HISS gives V_Ga near the Al2O3/In0.5Ga0.5As(110) interface (in In0.5Ga0.5As, 9.1 Å off interface 2, lower face (110) of In0.5Ga0.5As against Al2O3, bonded to 4 As) (remark: one site in one model; the defect moves or rebonds away from this site; the same calculation in HSE06 missed its lab check) a defect transition level (+1/-3) above E_V of In0.5Ga0.5As of 0.67 eV.